Calculated properties

Ba₂ZnO₃ (barium zinc oxide) [C2/c] / r2SCAN meta-GGA / shear modulus of elasticity: 37 GPa / elastic modulus: 96 GPa
Pt₂WO₅ (platinum tungsten oxide) [P1] / r2SCAN meta-GGA / ρ: 10.08 g/cm3 / formation energy ΔE_cp relative to the most competing phases: 111 meV/atom / cohesive energy of the solid: 5.49 eV per atom / density of states at the Fermi energy: 0.26 per eV per atom
intermetallic VGa₃Sn [R3̄m] / r2SCAN meta-GGA / magnetic moment: 0.00 μ_B/atom
MgBe₈P₆ (magnesium beryllium phosphide) [P2₁/m] / diffusion Monte Carlo on cohesion (with LDA's fixed nodes) / DMC cohesive energy: 3.60 eV per atom
intermetallic W₃Sn₂ [P3̄m1] / r2SCAN meta-GGA / E_f: 0.07 eV per atom
intermetallic Mn₇Pd₉ [I4/mmm] / r2SCAN meta-GGA / largest local moment: 4.17 μB / net magnetization: 0.22 T / magnitude of the spin polarisation P at the Fermi energy: 28 % / E(lowest non-FM order) − E(FM): -149 meV per magnetic atom
lithium iron(III) diphosphate (LiFeP₂O₇) [P2₁] / r2SCAN+U / magnetic moment: 0.00 μ_B/atom
Ti₄Nb₂Mn₆Ge (titanium niobium manganese germanide) [R3̄m] / r2SCAN meta-GGA / magnetic moment: 0.18 μ_B/atom
intermetallic Pd₂HgPb [Fm3̄m] / r2SCAN+rVV10 / ρ: 13.97 g/cm3 / formation energy ΔE_cp relative to the most competing phases: 51 meV/atom / cohesive energy of the solid: 3.41 eV per atom / density of states at the Fermi energy: 0.30 per eV per atom
GdNbSiN4 [C2/c] / r2SCAN+rVV10 / volume: 13.6 A^3/atom
MgW₂MoN₆ (magnesium tungsten molybdenum nitride) [P1] / r2SCAN meta-GGA / E_f: -0.48 eV per atom
CoSnF₇ (cobalt tin fluoride) [P1̄] / HSE06+D3 / magnetic moment: 0.00 μ_B/atom
Ruddlesden-Popper Sr3Mo2O7 [I4/mmm] / r2SCAN+rVV10 / volume: 13.4 A^3/atom
BaSnNbN₃ (barium tin niobium nitride) [P4/nmm] / r2SCAN meta-GGA / ρ: 6.25 g/cm3 / formation energy ΔE_cp relative to the most competing phases: 57 meV/atom / cohesive energy of the solid: 5.18 eV per atom
Li₁₁Cr₃Ti₄O₁₈ (lithium chromium titanium oxide) [C2/m] / r2SCAN+U / ρ: 3.73 g/cm3 / formation energy ΔE_cp relative to the most competing phases: 1 meV/atom
La₃PdAlS₇ (lanthanum palladium aluminum sulfide) [P6₃], double counting: following, bands: pbesol, kelvin: 600 / PBEsol+DMFT at 600 K / magnetic-ion contribution to the states at the poorer edge of that gap: 0.00 %
Bi₃InIr₄O₁₄ (bismuth indium iridium oxide) [R3̄m], (101̄7)-oriented surface / r2SCAN meta-GGA / specific surface energy: 1.37 J/m2
GdCu₃O₃ (gadolinium copper oxide) [P2/c] / r2SCAN+rVV10 / E_f: -1.64 eV per atom
Co3Ni [P63/mmc] / DFT (PBEsol) / magnetic moment: 1.37 μ_B/atom
Ca₂Gd₂O₅ (calcium gadolinium oxide) [Cmcm] / r2SCAN meta-GGA / E_f: -3.43 eV per atom
Sc₂Fe₃Si (scandium iron silicide) [P6₃/mmc], double counting: fixed, bands: r2scan, kelvin: 600 / r2SCAN+DMFT at 600 K with a fixed double counting / minimum of the magnetic-ion character at the VBM and at the CBM (DMFT, 0 if gapless or if the gap is set by a wide band): 0.00 %
Sr₂CaH₆ (strontium calcium hydride) [P2₁/c] / r2SCAN meta-GGA / E_f: -0.66 eV per atom
AuSbF₂ [C2] / r2SCAN+rVV10 / E_f: -1.64 eV per atom
Gd₃Y₁₃O₂₃ (gadolinium yttrium oxide) [P1] / HSE06 hybrid DFT / calculated electronic band gap: 1.63 eV
NbV₂O₆ (niobium vanadium oxide) [P2₁] / r2SCAN+U / volume: 10.6 A^3/atom
TiMn₃RuP₄ (titanium manganese ruthenium phosphide) [C2/m] / r2SCAN+rVV10 / largest local moment: 2.91 μB / net magnetization: 0.00 T / magnitude of the spin polarisation P at the Fermi energy: 0.00 % / E(lowest non-FM order) − E(FM): -73 meV per magnetic atom
LaBiSnS₅ (lanthanum bismuth tin sulfide) [Pnma] / r2SCAN+rVV10 / E_f: -1.07 eV per atom
Sr₂CrMn₂P₂O₂ [I4/mmm] / r2SCAN meta-GGA / E_f: -1.72 eV per atom
WNi₃P₄ (tungsten nickel phosphide) [P6₃/mmc] / r2SCAN+rVV10 / calculated electronic band gap: 0.00 eV
HgMnF₄ (mercury manganese fluoride) [I4₁md] / r2SCAN meta-GGA / magnetic moment: 0.00 μ_B/atom
Mg₃BeO₄ (magnesium beryllium oxide) [Cm] / HSE06 hybrid DFT / volume: 8.8 A^3/atom
Mn3MoN4 [P3m1] / r2SCAN meta-GGA / largest local moment: 3.70 μB / net magnetization: 0.00 T / magnitude of the spin polarisation P at the Fermi energy: 0.00 % / E(lowest non-FM order) − E(FM): -170 meV per magnetic atom